According to DFT-r2SCAN, rhombohedral Cm6HfO12 (R-3) has a ΔE_f with SOC of -3.459 eV atom⁻¹ and a density of states at the Fermi level with spin-orbit coupling of 0.47 per eV per atom.
At the r2SCAN+rVV10 level, trigonal GaCmI (P-3m1) shows a ΔE_f with SOC of -1.080 eV atom⁻¹ and a density of states at the Fermi level with spin-orbit coupling of 0.08 per eV per atom.
At the DFT-r2SCAN level, trigonal Np2CmO6 (P-3m1) shows a ΔE_f with SOC of -3.552 eV atom⁻¹ and a density of states at the Fermi level with spin-orbit coupling of 0.77 per eV per atom.
At the r2SCAN+rVV10 level, trigonal Cm2CCl2 (P-3m1) shows a ΔE_f with SOC of -1.604 eV atom⁻¹.
At the DFT-r2SCAN level, cubic CmRe2O8 (Fm-3m) shows a ΔE_f with SOC of -2.120 eV atom⁻¹ and a density of states at the Fermi level with spin-orbit coupling of 0.43 per eV per atom.
At the r2SCAN+rVV10 level, Cm2SiBr2 (P-3m1) shows a ΔE_f with SOC of -1.400 eV atom⁻¹ and a density of states at the Fermi level with spin-orbit coupling of 0.12 per eV per atom.
At the DFT-r2SCAN level, rhombohedral YCmO4 (R-3m) shows a ΔE_f with SOC of -3.111 eV atom⁻¹ and a density of states at the Fermi level with spin-orbit coupling of 0.63 per eV per atom.
According to DFT-r2SCAN, CmPt2Sn (P63/mmc) has a ΔE_f with SOC of -0.933 eV atom⁻¹ and a density of states at the Fermi level with spin-orbit coupling of 0.49 per eV per atom.